Computed values

Task: estimate the r²SCAN result for monoclinic Sb2 V3 (space group No. 12).
Answer: single-crystal elastic constant C44 77.2 GPa, single-crystal elastic constant C55 64.6 GPa, single-crystal elastic constant C66 64.9 GPa, single-crystal elastic constant C15 9.7 GPa, single-crystal elastic constant C25 -4.8 GPa and single-crystal elastic constant C35 9.5 GPa

Q: What does r²SCAN give for orthorhombic Bi1 Cl1 O2 Sr1 (space group No. 63)?
A: The density-of-states mass of conduction electrons is 1.3 m0, the CB effective density of states at 300 K is 3.8e+19 cm^-3, the energy separation to the next conduction band is 0.52 eV, the mh is 2.6 m0, the valence band DOS mass is 6.6 m0 and the valence-band effective DOS at 300 K is 4.3e+20 cm^-3.